According to r²SCAN, a substitutional Ge impurity at the O site in Ca₄IrO₆ (space group R3̄c) (1 out of 24) has a unit-cell edge length a of 9.236 Å, a cell parameter along the c axis of 11.46 Å, a ⟨d_NN⟩ at the dopant site of 1.854 Å and a relative change in mean atomic volume of 2.817 %. At the GGA-PBEsol level, La₂Pt₃Zn₂ (space group P2₁/m) shows a unit-cell edge length a of 4.126 Å, a unit cell dimension b of 7.364 Å and a cell parameter along the c axis of 9.614 Å. At the r²SCAN level, a substitutional Hf impurity at the Ru site in Ru₂B₃ (space group P6₃/mmc) (1 out of 16) shows a unit-cell edge length a of 2.908 Å, a cell parameter along the c axis of 12.98 Å, an average distance from the impurity site to the 7 nearest atoms of 2.304 Å and a relative change in mean atomic volume of 1.604 %. At the r²SCAN level, a substitutional Se impurity at the As site (site 2 of 4) in Ga₃Al₄As₇ (space group Imm2) (1 out of 14) shows a unit-cell edge length a of 4.061 Å, a unit cell dimension b of 28.03 Å, a cell parameter along the c axis of 5.662 Å, an average distance from the impurity site to the 4 nearest atoms of 2.546 Å and a relative change in mean atomic volume of 0.809 %. At the HSE level, Pb₂Ti₃O₈ (space group P1̄) shows a unit-cell edge length a of 5.130 Å, a unit cell dimension b of 5.976 Å and a cell parameter along the c axis of 7.057 Å. According to r²SCAN, Ag substituting for Ta in double perovskite Sr2AlTaO6 (space group Fm-3m) (1 in 4) has a unit-cell edge length a of 7.779 Å, an average distance from the impurity site to the 6 nearest atoms of 1.991 Å and a relative change in mean atomic volume of -0.293 %. At the r²SCAN level, a substitutional Cl impurity at the O site (next to 4 La) in La₂Ir₂O₇ (space group Fd3̄m) (1 out of 28) shows a unit-cell edge length a of 10.60 Å, an average distance from the impurity site to the 4 nearest atoms of 2.661 Å and a relative change in mean atomic volume of 3.006 %. At the r²SCAN level, RbSe (space group P31m) shows a unit-cell edge length a of 9.347 Å and a cell parameter along the c axis of 6.246 Å.